Simulation summary

Within r2SCAN, from the optical spectrum, RbBaBiBr2 (P4/nmm, tetragonal) is found to have a Drude plasma frequency of 3.89 eV.
Na4AuTl (Fmmm, orthorhombic) was studied in r2SCAN, from the optical spectrum, where its Drude plasma frequency equals 3.87 eV.
Within r2SCAN, from the optical spectrum, PdPtGa (Pnma) is found to have a Drude plasma frequency of 4.64 eV.
Within r2SCAN, from the optical spectrum, CaTl2Pb (P4mm, tetragonal) is found to have a Drude plasma frequency of 5.99 eV.
Within r2SCAN, from the optical spectrum, SrNb3O6 (P-62m, hexagonal) is found to have a Drude plasma frequency of 1.92 eV.
Within r2SCAN+rVV10, from the optical spectrum, SrAu4Zn (Cmmm, orthorhombic) (wavelength: 827, thickness: 10) is found to have a Drude plasma frequency of 6.37 eV.
Within PBEsol, from the optical spectrum, LiMgPtGe (F-43m) (wavelength: 633, thickness: 10) is found to have a Drude plasma frequency of 6.26 eV.
Within PBEsol, from the optical spectrum, NaSrHg2 (Fm-3m) (wavelength: 800, thickness: 10) is found to have a Drude plasma frequency of 5.63 eV.
Within PBEsol, from the optical spectrum, MgSn (P4/mmm) (wavelength: 532, thickness: 10) is found to have a Drude plasma frequency of 9.81 eV.
Na2Sr2Pd (I4/mmm, tetragonal) was studied in r2SCAN, from the optical spectrum, where its Drude plasma frequency equals 3.65 eV.
Within r2SCAN+rVV10, from the optical spectrum, NaCu2S2 (P-3m1, trigonal) is found to have a Drude plasma frequency of 2.87 eV.
Within r2SCAN+rVV10, from the optical spectrum, BaGeSiF (P4/nmm, tetragonal) is found to have a Drude plasma frequency of 4.96 eV.